Simulation summary

GaInSe₂ (I222, No. 23) by RPBE → hole effective mass (harmonic mean over directions) 0.569 m_e
Ba₃BPO₃ (P6₃/mmc, No. 194), +2% biaxial strain parallel to (0001) by GGA-PBEsol → lowest zone-center optical phonon frequency (negative if imaginary) 43.52 1/cm, average ε∞ 5.252, long-wavelength index of refraction (isotropic average) 2.292
Al₂InN₃ (P3m1, No. 156), -1% [11̄00] uniaxial strain by PET-MAD-S 1.6+D3(BJ) (machine-learned potential) → E_strained − E_unstrained 0.971 meV atom⁻¹, uniaxial stress σ (positive in tension) -2.542 GPa
ScBaO₂I (Cmcm, No. 63) by r2SCAN+D3(BJ) → average volume per atom 24 Å^3/atom
CdMnS2 (P3m1) by PET-OMat-S (machine-learned potential) (remark: not the ground state) → total energy with respect to the Cm structure 11.71 meV atom⁻¹
NiPtFeMn (P4mm, No. 99) by GGA-PBEsol → bulk modulus B0 197 GPa
Cr₅Sr₃Ba₂O₁₅ (P4mm, No. 99) by PBE+U → formation enthalpy -2.5 eV/atom
SnGeSi2O8 (Pm) by r2SCAN+D3(BJ)-ATM → average volume per atom 9 Å^3/atom